According to r2SCAN, SnAuZr [P-6m2, #187] has a volume of 20.7 Å³ per atom. According to r2SCAN, Eu4MgIn3 [R-3m] has an elastic constant C13 of 9.51 GPa, an elastic constant C33 of 81.78 GPa, an elastic constant C44 of 16.42 GPa, a largest spin moment on one atom of 6.933 μB, a Poisson's ratio (Hill average) of 0.264 and a longitudinal speed of sound in a polycrystal of 2.994 km/s. At the LAK level, SnCdBr6 [P-3, #147] (remark: doubtful: it includes the strain energy of another functional's geometry) shows an energy of formation of -0.99 eV per atom. At the r2SCAN-L level, CdCu7 [Fm-3m, #225] shows an energy of formation of 0.07 eV per atom. At the rev-vdW-DF2 level, ScAs3Se4Te2 [Cm, #8] shows a mean electron mass of 0.26 electron masses. According to r2SCAN, In5CuNi2 [Imm2, #44] (at 16 GPa) has a density of states within about 0.2 eV of the Fermi level of 0.328 states/eV per atom. At the PET-OMat-S (machine-learned potential) level, Cu4Si [I4/m, #87] (uniaxial strain ε = +1% along [110]) shows a volume of 11.9 Å³ per atom. According to HSE06, pyrite-type SiN2 (under biaxial strain of +1.2% in the (001) plane) (remark: doubtful) has a hole mass (harmonic mean over directions) of 0.663 m_e. According to PET-OMat-S (machine-learned potential), Sn3CuRh [I4mm, #107] has a volume of 20.4 Å³ per atom. At the OFR2 level, SnNi4Sb [P4mm, #99] shows a volume of 14.1 Å³ per atom. According to r2SCAN, ZrCu2Cs2Te4 [P2, #3] (ordered C222 structure with 50% unlike-atom pairs) has a lattice constant a of 6.258 Å, a lattice constant b of 6.325 Å, a lattice constant c of 8.470 Å, a density of 5.300 g/cm³ and a mean distance to the nearest neighbour of 2.947 Å. At the PBEsol level, Zn2NiMn [I4/mmm, #139] (at 3 GPa) shows a bulk modulus of 160 GPa. At the PBEsol level, Co2Sc4Li [R-3m, #166] shows a volume of 17.2 Å³ per atom. At the PBEsol level, CuHgF5 [C2/m] shows a lattice constant a of 9.958 Å, a lattice constant b of 3.840 Å, a lattice constant c of 6.411 Å, a density of 6.230 g/cm³, a mean distance to the nearest neighbour of 1.935 Å and a β of the conventional cell of 128.7 °. At the PBEsol level, Al3Ga2PAs4 [Imm2, #44] shows a volume of 22.3 Å³ per atom. At the AM05 level, V6PdGa [Pm-3] shows a density of states within about 0.2 eV of the Fermi level of 1.745 states/eV per atom and a largest spin moment on one atom of 0.002 μB.